DFT results

| compound | functional | remark | height of the Ti atom above the outermost atomic plane (q = +1) [Å] | net Bader charge of Ti in the +1 charge state [e] | total magnetic moment (spin only) in charge state 0 [μ_B] | distance from Ti to the nearest S atom, charge state q = 0 [Å] | height of the Ti atom above the outermost atomic plane (q = 0) [Å] | net Bader charge of Ti in the 0 charge state [e] |
|---|---|---|---|---|---|---|---|---|
| an adatom of Ti on free-standing monolayer MoS2 (2H) under 2% biaxial compression | DFT-HSE06 | the same atoms are lower as another defect; such sites, shapes and spins missed their lab check | 1.55 | 1.22 | 4 | 2.34 | 1.49 | 1.18 |